Calculated properties

At the r2SCAN+rVV10 level, H8RuSr (Pmmn, No. 59) shows a net magnetization of 0.00 μ_B/atom.
According to r²SCAN, CrNiB3 (Cmcm) has a net magnetization of 0.00 μ_B/atom.
According to r2SCAN+rVV10, LiN3Si2 (Cmc2_1, No. 36) has a net magnetization of 0.00 μ_B/atom.
At the r2SCAN+D4 level, F8NSb (P1, No. 1) shows a net magnetization of 0.00 μ_B/atom.
At the r2SCAN+rVV10 level, Cu2Pb2Te3 (Pnma, No. 62) shows a net magnetization of 0.00 μ_B/atom.
At the vdW-DF3-opt2 level, AgBr8 (C2/m, No. 12) shows a net magnetization of 0.00 μ_B/atom.
At the r²SCAN level, NbSbO4 (P-1) shows a net magnetization of 0.00 μ_B/atom.
According to r2SCAN+D4, FOSb (Ama2, No. 40) has a net magnetization of 0.00 μ_B/atom.